First-principles data

MS0 predicts that a Ca dopant on a Mg site in Mg-Ga compound Mg2Ga (P63/mmc, #194) (1-in-36 replacement) has a N(E) within ~0.4 eV of EF of 0.377 states/eV per atom.